With r²SCAN, we obtain for rhombohedral InGaTe3 [R32] a density of electronic states g(E) within roughly 0.2 eV on either side of the Fermi level of 0.138 states/eV per atom, a VRH shear modulus G of 8.50 GPa, a Hill-averaged Young's modulus of 24.13 GPa, a C11 of 72.35 GPa, a C12 of 50.58 GPa and a C13 of 31.70 GPa.
Calculations on HfTiCu2Ge2 [I4mm] with GGA-PBEsol yield a density of electronic states g(E) within roughly 0.2 eV on either side of the Fermi level of 0.325 states/eV per atom.